First-principles data

With B3LYP+D3(BJ), we obtain for rhombohedral ScGaO3 [R32, rhombohedral] ((0001) plane strained biaxially by -1.2%) a calculated Eg (direct) of 6.014 eV.

Calculations on trigonal AsGa3N4 [P3m1, trigonal] (using the InGa3N4 cell parameters) with GW (G0W0@PBE) yield a calculated Eg (direct) of 1.267 eV.

Calculations on MgZn2In2O6 [R3m] (+0.8% biaxial strain in the (0001) plane) with DFT (PBE) yield a V/N of 13.5 Å³ per atom.

Calculations on c-HfO2 with DFT (PBE) yield a calculated Eg (direct) of 3.761 eV. When HfO2 (phase not stated) is measured, the smallest direct gap is 5.9 eV.